Simulation summary

ZrFeNi3Pd (R3m) by PET-OMat-S (machine-learned potential) (remark: doubtful: the cell and its end members may not have kept one structure) => enthalpy of mixing ΔH_mix from the F-43m end members ZrFeNi4 and ZrFePd4 6.809 meV per atom
ZrFeNi2Pd2 (Imm2) by PET-OMat-S (machine-learned potential) (remark: doubtful: the cell and its end members may not have kept one structure) => enthalpy of mixing ΔH_mix from the F-43m end members ZrFeNi4 and ZrFePd4 3.443 meV per atom
Zr-Fe-Ni-Pd compound ZrFeNiPd3 (R3m) by GGA-PBEsol (remark: doubtful: the cell and its end members may not have kept one structure) => enthalpy of mixing ΔH_mix from the F-43m end members ZrFeNi4 and ZrFePd4 -1.209 meV per atom